Computed values

When the gas-phase oxidative addition CoCp(CO) + HI → CoHCpI(CO) is calculated with collision-limit rate theory on r2SCAN-D4//ωB97X-D3(BJ) (remark: the same calculation in ωB97M-V missed its lab check on rates; no saddle was found, and the real rate may be far lower; needs a change of spin, so may be far slower; may be far slower at low pressure), the log10 of the upper limit to the high-pressure rate constant (cm³ molecule⁻¹ s⁻¹) for the singlet pathway at 100 °C is -9.6, the log10 of the upper limit to the high-pressure rate constant (cm³ molecule⁻¹ s⁻¹) for the singlet pathway at 200 °C is -9.5, the log10 of the upper limit to the high-pressure rate constant (cm³ molecule⁻¹ s⁻¹) for the singlet pathway at 300 °C is -9.5 and the log10 of the upper limit to the high-pressure rate constant (cm³ molecule⁻¹ s⁻¹) for the singlet pathway at 400 °C is -9.4.
We ran collision theory for hard spheres 5 Å across on the vapor-phase conversion of RhCl(PF₃)₂ and AlH(CH₃)₂ into RhH(PF₃)₂ and Al(CH₃)₂Cl by exchange of ligands (remark: not checked against measurements; no saddle was found, and the real rate may be far lower; the pair may be trapped as a complex) and found that its upper bound on log10(k∞/cm³ molecule⁻¹ s⁻¹) at 100 °C is -9.5, its upper bound on log10(k∞/cm³ molecule⁻¹ s⁻¹) at 200 °C is -9.4, its upper bound on log10(k∞/cm³ molecule⁻¹ s⁻¹) at 300 °C is -9.4 and its upper bound on log10(k∞/cm³ molecule⁻¹ s⁻¹) at 400 °C is -9.4.
We ran collision theory for hard spheres 5 Å across on the vapor-phase conversion of MoO₂I₂ and AlH₃ into MoH(O)₂I and AlH₂I by exchange of ligands (remark: not checked against measurements; no saddle was found, and the real rate may be far lower; one step's saddle wasn't found in DFT; the pair may be trapped as a complex) and found that its upper bound on log10(k∞/cm³ molecule⁻¹ s⁻¹) at 100 °C is -9.4, its upper bound on log10(k∞/cm³ molecule⁻¹ s⁻¹) at 200 °C is -9.3, its upper bound on log10(k∞/cm³ molecule⁻¹ s⁻¹) at 300 °C is -9.3 and its upper bound on log10(k∞/cm³ molecule⁻¹ s⁻¹) at 400 °C is -9.3.
We ran collision-limit rate theory on PW6B95-D3(BJ)//ωB97X-D3(BJ) on the vapor-phase conversion of Al(CH₃)₂Cl and AlH₃ into AlH(CH₃)Cl and AlH₂(CH₃) by exchange of ligands (remark: not checked against measurements; no saddle was found, and the real rate may be far lower; the pair may be trapped as a complex) and found that its upper bound on log10(k∞/cm³ molecule⁻¹ s⁻¹) at 100 °C is -9.4, its upper bound on log10(k∞/cm³ molecule⁻¹ s⁻¹) at 200 °C is -9.4, its upper bound on log10(k∞/cm³ molecule⁻¹ s⁻¹) at 300 °C is -9.3 and its upper bound on log10(k∞/cm³ molecule⁻¹ s⁻¹) at 400 °C is -9.3.